DFT results

Compound	Symmetry	System	Functional	Remark	Result
AlBrI* → AlI* + Br* on the Al-terminated Al3Ti(110) surface	-	-	harmonic transition-state theory on RPBE//rev-vdW-DF2	-	log10 k_fwd (s⁻¹) at 200 °C 9.1; log10 k_fwd (s⁻¹) at 300 °C 9.7; log10 k_fwd (s⁻¹) at 400 °C 10.1; log₁₀(k_−1/s⁻¹), reverse step, per site with θ = 1 for each reacting adsorbate, T = 300 °C 11.7
amorphous organosilicate dielectric (SiCOH) averaging 0.33 methyl groups per silicon atom (simulated as Si30C10O55H30)	-	reaction Si-O + HCl → Si-Cl + H-O of one molecule with one Si-O bond, one bond chosen as representative, 1.62 Å long, coordination 4 O at the attacked Si and 2 Si at the leaving O, angle at that O 137°	r2SCAN on r2SCAN+rVV10 geometries	barely checked against measurements; the glass is a bond-switching model; probably about 0.2 eV too low, to judge by coupled cluster on molecules; the highest of 2 saddles; a higher saddle may lie on the way	transition-state energy relative to the gas-phase molecule and pristine glass 1.54 eV; transition-state energy above the molecule's lowest state beside the bond 1.48 eV
W adatom on a free-standing 1T-TiS2 monolayer containing a single top-layer S vacancy	-	-	RPBE on r2SCAN+rVV10 geometries	not checked against measurements; a lower path may be missing; a trap on the path costs more to leave; from below, a trap on the path costs more to leave; the highest hop lies on one face, not in the crossing	Ea for penetration of the sheet from above, from the landing site 0.98 eV; crossing barrier from the lower face to the upper face, with the landed adatom as initial state 1.32 eV
the gas-phase reaction TiF4(py) → TiF4 + pyridine	-	py: pyridine	ωB97M-V//PBE0-D3(BJ)	not checked against measurements	reaction enthalpy for bond cleavage at 298 K 81.1 kJ/mol; free energy change ΔG for the reaction at 298 K, 1 bar 38 kJ/mol; free energy change ΔG for the reaction at 500 K, 1 bar 6 kJ/mol; free energy change ΔG for the reaction at 700 K, 1 bar -24 kJ/mol
monoclinic hafnium oxide	P2_1/c	substitutional ruthenium impurity at the hafnium site (Ru_Hf), charge +1, spin 3/2, about C1 symmetry, nucleus: O with 1 Ru at 2.06 Å and 3 Hf at 2.18 to 2.31 Å, 2.06 Å from the atom with the most spin	DD-PBE0 on HSE06 geometries	-	a_iso(¹⁷O) -4.40 MHz; uniaxial hyperfine constant b of the oxygen-17 nucleus (A∥ = a + 2b) 2.73 MHz; ¹⁷O quadrupolar coupling constant CQ -3.47 MHz; integrated spin magnetization in the atom's Voronoi volume 0.080 electrons
cubic BAs	F-43m	Mg on B's site, charge -1, no free-carrier scattering, 1e20 defects/cm³	r2SCAN + T-matrix and Boltzmann transport	this method missed its lab check on dopants that give free carriers	lattice thermal conductivity suppression (1 − κL/κL,0) at 300 K 91 %; added lattice thermal resistivity Δ(1/κL) at 300 K 7.0 m K/kW
BuOH adsorbed on hydroxylated anatase TiO2(001), with 4.7 terminal OH per nm²	-	associative (non-dissociative) adsorption at 0.78 nm⁻²	RPBE-D3//r2SCAN+rVV10	not checked against measurements; the real surface's reconstruction is left out	Ead (negative values indicate attraction to the surface) -0.81 eV
O + Mg system (two neutral atoms in free space)	-	positive sign corresponds to δ+ on Mg, lowest electronic state obtained	scalar-relativistic r2SCAN	-	dipole at 0.3 Å internuclear separation -0.24 D; dipole at 0.35 Å internuclear separation -0.50 D; dipole at 0.4 Å internuclear separation -1.40 D; dipole at 0.45 Å internuclear separation -2.16 D; dipole at 0.5 Å internuclear separation -2.61 D; dipole at 0.6 Å internuclear separation -2.92 D
In + Lu system (two neutral atoms in free space)	-	unrestricted formalism, lowest electronic state obtained	scalar-relativistic r2SCAN	-	N↑ − N↓ at 0.4 Å separation 4; N↑ − N↓ at 0.45 Å separation 4; N↑ − N↓ at 0.5 Å separation 4; N↑ − N↓ at 0.6 Å separation 6; N↑ − N↓ at 0.7 Å separation 4; N↑ − N↓ at 0.8 Å separation 4
SrAg2Si2	I4/mmm	(001)-oriented single crystal, current direction [100], completely diffuse boundary scattering at the surfaces	r2SCAN + a Boltzmann size-effect model	not checked against measurements; its bulk resistivity comes from a calculation that missed its lab check	295 K resistivity of a square nanowire, 5 nm × 5 nm cross-section 48.0 uOhm cm; 295 K resistivity of a square nanowire, 10 nm × 10 nm cross-section 29.6 uOhm cm; 295 K resistivity of a square nanowire, 20 nm × 20 nm cross-section 20.3 uOhm cm
PH(SiH3)⁺ (rearranged) + H + 2e⁻ channel in the electron ionization of gas-phase PH2(SiH3)	-	-	PBE0-D3(BJ)//ωB97X-D3(BJ)	not checked against measurements	thermochemical threshold at 0 K 11.07 eV
amorphous Si3N4 with 4.3 NH2 and 4.3 NH per nm²	-	etch step (*N)SiF3 + HF(g) + H2O(g) → *NH + H2O(g) + SiF4(g) (HF breaking the last Si-N back bond, with H2O as the proton's relay; once the site has reacted with 2 HF; the site also has a dative bond to *NH2), at the Si that starts bonded to F at 1.61, F at 1.61, F at 1.63, N at 1.72 and N at 2.15 Å, whose 1.72 Å bond breaks, 1.16 nm² cell	r2SCAN+rVV10	one patch of a glass that a learned potential made; one site of one small amorphous model; the surface is metastable, as it has a lower form	ZPE correction to the activation energy from the adsorbed state -0.08 eV; ZPE correction to ETS (referenced to the separated reactants) 0.12 eV; vibrational zero-point term in the energy of co-adsorption of both unreacted molecules 0.20 eV
an isolated pair of neutral Li and In atoms	-	lowest electronic state found, the interaction energy over the bare nuclei's repulsion	scalar-relativistic r2SCAN	not checked against measurements	V(r)/[Z₁Z₂e²/(4πε₀r)] at a separation of 1.4 Å 0.00475; V(r)/[Z₁Z₂e²/(4πε₀r)] at a separation of 1.5 Å 0.00355; V(r)/[Z₁Z₂e²/(4πε₀r)] at a separation of 1.6 Å 0.00261; V(r)/[Z₁Z₂e²/(4πε₀r)] at a separation of 1.8 Å 0.00131; V(r)/[Z₁Z₂e²/(4πε₀r)] at a separation of 2 Å 0.000415; V(r)/[Z₁Z₂e²/(4πε₀r)] at a separation of 2.2 Å -0.000317
clean tungsten (110) surface	-	reaction Ta(NtBu)(NMe2)3 → C10H26N4Ta* + H* (by C-H scission; Ta(NtBu)(NMe2)3 = (tert-butylimido)tris(dimethylamido)tantalum) at a full inhibitor layer of butanethiol (bound by BuSH → C4H9* + S* + ½ H2; 2.7 per nm²), surface cell area 1.48 nm²	rev-vdW-DF2//r2SCAN+rVV10	not checked against measurements	ΔE‡ relative to the separated reactants 0.55 eV; energy barrier with respect to the adsorbed state 1.37 eV; ΔETS = ETS(with inhibitor) − ETS(without inhibitor), best site on each surface 3.93 eV; reaction energy to the adsorbed products, relative to the separated reactants 0.15 eV
dried a-SiO2 with strained, exposed Si atoms and 1.4 free OH groups per nm²	-	C atom (bonded to 3 H and N; one of 2 alike) of intact adsorbed HNMe2, adsorbed at a surface density of 0.69 × 10¹⁴ per cm²	HSE06 ΔSCF on r2SCAN+rVV10 geometries	its lab check passed, but had no case like this; one small patch, and a learned potential made the glass; the surface is metastable, as it has a lower form	carbon 1s ionisation energy referred to the adsorbate-free surface's vacuum level after calibration against a single measured line 292.59 eV
an O vacancy holding one H in amorphous InGaZnO4 of low density (4.75 g/cm³)	-	mean over sites, Fermi level at the conduction band minimum, against ½O2 and ½H2	DD-PBE0	a learned potential made the glass; not checked against measurements	energy of formation for charge state +1 3.98 eV